Calculated properties

Q: What does PBEsol0 give for Cs2LiIrO6 (Fm-3m, No. 225)?
A: The calculated smallest valence-to-conduction band gap at the same k-point is 2.154 eV.

Task: estimate the DD-PBE0 result for Na3WO3F3 (R3) (+2.4% uniaxial strain along [0001], other dimensions held).
Answer: calculated smallest valence-to-conduction band gap at the same k-point 8.761 eV

Task: estimate the r2SCAN-L result for CsRbSn2O3 (R-3m, No. 166).
Answer: calculated smallest valence-to-conduction band gap at the same k-point 1.300 eV

Q: What does GW (G0W0 from r2SCAN) give for BeMg3TeS3 (R3m, No. 160)?
A: The calculated smallest valence-to-conduction band gap at the same k-point is 3.506 eV.

Q: What does revM06 give for KNa2POS3 (Cm, No. 8) (+4.5% (001) biaxial strain)?
A: The calculated smallest valence-to-conduction band gap at the same k-point is 5.967 eV.

Q: What does WC give for B2NP (P3m1, No. 156)?
A: The calculated smallest valence-to-conduction band gap at the same k-point is 0.884 eV.

Q: What does GLLB-SC give for CsPbBr3 (Cmcm, No. 63)?
A: The calculated smallest valence-to-conduction band gap at the same k-point is 4.803 eV.

Q: What does HSE03 give for Zn7S5Te2 (R3m, No. 160)?
A: The calculated smallest valence-to-conduction band gap at the same k-point is 1.006 eV.

Q: What does optB88-vdW give for TeSe2 (C2, No. 5) (at p = 4 GPa) (remark: doubtful: the gap is so narrow that the bands may be crossed or inverted)?
A: The calculated smallest valence-to-conduction band gap at the same k-point is 0.061 eV.

Q: What does GW (G0W0 from PBEsol) give for SrCa5O6 (C2/m, No. 12) ((001)-plane biaxial strain: -1.5%, cell clamped out of plane)?
A: The calculated smallest valence-to-conduction band gap at the same k-point is 5.971 eV.

Q: What does PBEsol give for InOF (P21/c, No. 14) (cell parameters taken from ScOF)?
A: The calculated smallest valence-to-conduction band gap at the same k-point is 1.220 eV.

Task: estimate the r2SCAN result for LiAlSn2O6 (R3).
Answer: calculated smallest valence-to-conduction band gap at the same k-point 3.384 eV

Task: estimate the HSE06 result for VPtGa (F-43m, No. 216) (cell parameters taken from TaPtGa).
Answer: calculated smallest valence-to-conduction band gap at the same k-point 1.265 eV

Q: What does HSE06 give for Zr3S2Se4 (P3m1, No. 156)?
A: The calculated smallest valence-to-conduction band gap at the same k-point is 1.720 eV.

Task: estimate the r2SCANh result for CdZn4SeTe4 (R3m, No. 160).
Answer: calculated smallest valence-to-conduction band gap at the same k-point 1.362 eV

Task: estimate the r2SCAN result for W2CrS4Se2 (P3m1).
Answer: calculated smallest valence-to-conduction band gap at the same k-point 0.825 eV